DFT results

Q: What does PBEsol give for the band of the bend of CH bonded to two C and Ru (the 2nd highest in wavenumber of 6 such; one mode per cell) at the reacting site after the step O-H* + RuCpEt(CO)2 → O-Ru(C5H5)(CO)2* + C2H6 on α-cristobalite SiO2(101) surface with 4.9 single silanol groups per nm² (1.6 nm² per periodic cell) (remark: such values missed their lab check in r2SCAN+rVV10; the product may have lower forms)?
A: The harmonic wavenumber is 1225 cm-1.